Calculated properties

| Formula | Space group | System | Functional | Remark | Result | lab value |
|---|---|---|---|---|---|---|
| trigonal BeZnSeTe | P3m1, trigonal | - | PBEsol+U+SOC | - | calculated smallest direct gap 0.911 eV | - |
| Hf3Si3N8 | Pm | - | GLLB-SC | doubtful | hole conductivity effective mass (directional harmonic mean) 1.936 m_0 | - |
| orthorhombic HfZrTi₂O₈ | Cmm2, orthorhombic | -0.5% uniaxial strain along [100] | r2SCAN | - | softest optical mode frequency at q = 0 (negative if unstable) -30.64 1/cm | - |
| anatase TiO2 | I41/amd | - | PBE | - | hole conductivity effective mass (directional harmonic mean) 1.445 m_0 | hole mass 0.8 m_e (anatase) |
| cubic Be₄ReGa | F-43m, cubic | +1% uniaxial strain along [111] | SevenNet-l3i5 (machine-learned potential) | - | average volume per atom 10.0 Å³/atom | - |
| orthorhombic CuGaSTe | I2₁2₁2₁, orthorhombic | -1.6% biaxial strain in the (010) plane | PBEsol | - | calculated smallest direct gap 0.190 eV | - |
| HfTiGe2O8 | Pm | +0.8% uniaxial strain along [010] | PBEsol | - | average volume per atom 16.9 Å³/atom | - |
| rhombohedral NbS₂ | R-3m, rhombohedral | - | rev-vdW-DF2 | - | product of resistivity and electron mean free path in the ab plane 9.773 10⁻¹⁶ Ω m²; out-of-plane (c-axis) ρλ product 60.72 10⁻¹⁶ Ω m² | - |
| tetragonal CsRb₂CoF₅ | P4/mbm, tetragonal | - | r2SCAN | - | maximum site-projected spin moment 2.700 μB | - |
| tetragonal TaAl | P4/mmm, tetragonal | - | PBEsol | - | average volume per atom 16.4 Å³/atom | - |
| orthorhombic MoAg | Cmmm, orthorhombic | +2.4% uniaxial strain along [100], other dimensions held | PBE | - | density of states within about 0.2 eV of the Fermi energy 0.719 states/eV per atom; average Fermi velocity 5.507 10⁵ m/s; strain-induced change in total energy 6.343 meV per atom; uniaxial normal stress (compression negative) 4.701 GPa | - |
| orthorhombic GeSi₂O₆ | C222, orthorhombic | at 3 GPa | HSE06@PBE | - | calculated smallest direct gap 6.731 eV | - |
| monoclinic Li₂TaNbO₆ | C2/c, monoclinic | - | PBE | - | calculated electronic band gap 3.74 eV | - |
| cubic Pt₂CuPb | Fm-3m, cubic | on the lattice of Pt2CuHg | PBEsol | - | density of states within about 0.2 eV of the Fermi energy 0.476 states/eV per atom; average Fermi velocity 7.729 10⁵ m/s | - |
| monoclinic RuRh₃Co₂ | C2/m, monoclinic | - | SevenNet-l3i5 (machine-learned potential) | without LO-TO splitting | highest Γ-point phonon frequency 238 1/cm | - |
| orthorhombic LiAuTe | Fddd, orthorhombic | - | r2SCAN | - | hole conductivity effective mass (directional harmonic mean) 0.570 m_0 | - |